| crystal | space group | functional | remark | net magnetic moment [μB per atom] | observed |
|---|---|---|---|---|---|
| 3R-tungsten disulfide | R3m | r²SCAN+D4 | - | 0.00 | - |
| Cs1 Mo1 N2 | Pbcm | r2SCAN | - | 0.00 | - |
| Ag16 Al7 B8 Bi1 O32 | I-4 | HSE06 | - | 0.00 | - |
| Ag2 Ge1 Ni1 O4 | P2/m | r²SCAN+U | - | 0.00 | - |
| Hg1 Na2 O2 | I4/mmm | r2SCAN | - | 0.00 | - |
| Al16 O48 Sb15 Sc1 | R3 | optB86b-vdW | - | 0.00 | - |
| Bi2 Pb5 Te8 | P-3m1 | HSE06 | - | 0.00 | - |
| calcium hexaboride (CaB6) | Pm-3m | r2SCAN | - | 0.00 | - |
| Rb1 S8 Zr5 | C2/m | r2SCAN | the magnetic order is undecided | 0.00 | - |
| TaSb | P213 | r2SCAN | - | 0.00 | - |
| Ag1 In1 Mg2 S4 | Pmn2_1 | r2SCAN | - | 0.00 | - |
| Cu2CdSiS4 | Pmn21 | r2SCAN | - | 0.00 | - |
| Ca3Au3In | Cmcm | r2SCAN | - | 0.00 | - |
| Bi1 Rb1 Se2 | R-3m | r²SCAN+rVV10 | - | 0.00 | - |
| C5 Nb1 Ti5 | C2/m | r2SCAN | - | 0.00 | - |
| Ba17Ca9CrO27 | Cm | PBE0 | the magnetic order is undecided | 0.07 | - |
| Pt5 Se4 | P2_1/c | r2SCAN | - | 0.00 | - |
| KScO2 | R-3m | r²SCAN+rVV10 | - | 0.00 | - |
| Au3 Cu4 Zn1 | P4/mmm | r2SCAN | - | 0.00 | - |
| K1 Lu1 Te2 | R-3m | r²SCAN+rVV10 | - | 0.00 | - |
| Cd3 Rh2 Y3 | P-62m | r2SCAN | - | 0.00 | - |
| Ag2CdIn2Sn | R3m | r²SCAN+rVV10 | - | 0.00 | - |
| Ag8 Se1 | I4/mmm | r²SCAN+rVV10 | - | 0.00 | - |
| Gd3 Mo6 O24 Sc1 | P1 | r2SCAN | the magnetic order is undecided | 0.62 | - |
| C3 O2 Y8 | C2/m | LDA | - | 0.00 | - |
| Ir4 Mg3 Ta1 | Im-3m | r2SCAN | - | 0.00 | - |
| CdGa4Sb4S | I-4 | r2SCAN | - | 0.00 | - |
| As16 In15 Pd1 | I-42m | r²SCAN+rVV10 | - | 0.00 | - |
| β′-MoO3 | P21/c | r2SCAN | - | 0.00 | - |
| awaruite (FeNi3) | - | r2SCAN | - | 1.33 | saturation moment per atom 1.22 μB (single crystal, 300 K, atomically ordered, volume magnetization) |
| Ca1 Mg2 Pt1 | Cmcm | r²SCAN+rVV10 | - | 0.00 | - |
| In15 P8 Sb8 V1 | C2 | r²SCAN+rVV10 | - | 0.00 | - |